{"formula": "vacuum-separated ZrO2 (100) slab containing 4 cation planes and constructed from the non-centrosymmetric orthorhombic structure (space group Pca2_1)", "case": "polar axis c, with 2 H2O taken up on each face per 26 Å² cell", "xc": "HSE06 on r²SCAN+rVV10 geometries", "remark": "the same calculation in r2SCAN+rVV10 missed its lab check; the bare film is only metastable", "energy change from the bare film (per H2O taken up, negative if favorable) [eV]": -1.418}
{"formula": "unsupported (100) nanosheet comprising 6 cationic layers of antipolar Pbca-Hf0.5Zr0.5O2", "case": "indexed on a 10.0 × 5.2 × 5.1 Å cell, Hf and Zr in alternate planes, with 2 × (O added as a peroxide) on each face per 27 Å² cell", "xc": "HSE06 on r²SCAN+rVV10 geometries", "remark": "not checked against measurements; the bare film is only metastable", "energy change from the bare film (per O added as a peroxide, taking up O2, negative if favorable) [eV]": 0.267, "change in ionisation energy from the bare film (from the bulk band edge, mean of both faces) [eV]": 1.90}
{"formula": "a free-standing (112) film of 8 cation layers cut from tetragonal (P42/nmc) HfO2", "case": "indexed on a 3.6 × 3.6 × 5.2 Å cell, with 1 NH3 taken up on each face per 36 Å² cell", "xc": "LDA on r²SCAN+rVV10 geometries", "remark": "not checked against measurements; the bare film is only metastable; it may have no barrier to the lower form; only metastable", "energy change from the bare film (per NH3 taken up, negative if favorable) [eV]": -1.925}